DFT results

1. RbGeBiI6 (P312): B1WC calculated energy band gap 3.2 eV
2. TaSb (P2_13), at the lattice parameters of ScSb: PBEsol calculated energy band gap 0.0 eV
3. Ag4Zn2SnSiO8 (P1): evGW0@r²SCAN calculated energy band gap 1.7 eV
4. Sr2Cu3O5 (Immm): r²SCAN-L calculated energy band gap 0.0 eV